DFT results

At the HSE level, the (11-20) surface of Sc4InGeC2 in P-6m2 (8.2 Å film) (remark: doubtful) shows a density of states N(E) averaged over approximately E_F ± 0.2 eV of 0.293 states/eV per atom.
According to HSE, SrCd2Ge2(100) in #139 (slab thickness = 6.7 Å) has a density of states N(E) averaged over approximately E_F ± 0.2 eV of 0.351 states/eV per atom.
According to rVV10, Pd(0001) in #166 (slab thickness = 20.4 Å) has a density of states N(E) averaged over approximately E_F ± 0.2 eV of 2.316 states/eV per atom.
According to optB88-vdW, the (001) surface of HfTi5In6 in Immm (19.0 Å film) has a density of states N(E) averaged over approximately E_F ± 0.2 eV of 0.966 states/eV per atom.
According to r2SCAN-L, Sc4NiCu2Ga(11-20) in #166 (slab thickness = 11.4 Å) has a density of states N(E) averaged over approximately E_F ± 0.2 eV of 0.809 states/eV per atom.
According to WC, the (010) surface of Mg3Ag2Ga9 in C2/m (9.6 Å film) (remark: doubtful) has a density of states N(E) averaged over approximately E_F ± 0.2 eV of 0.402 states/eV per atom.
According to r2SCAN+rVV10, IrNiCu2 in P4mm has a density of states N(E) averaged over approximately E_F ± 0.2 eV of 0.985 states/eV per atom and a ⟨v_F⟩ of 2.907 10⁵ m/s.
At the r2SCAN+SOC level, Au2SnSb(11-20) in #166 (slab thickness = 4.1 Å) shows a density of states N(E) averaged over approximately E_F ± 0.2 eV of 0.395 states/eV per atom.